{"formula": "FrHO", "sg": "Cmc2_1", "xc": "hybrid DFT (HSE06)", "calculated band gap [eV]": 4.3}
{"formula": "ScCuO2", "case": "(11-20) film, about 10 Å thick", "xc": "DFT (r2SCAN)", "VBM depth below vacuum [eV]": 4.3}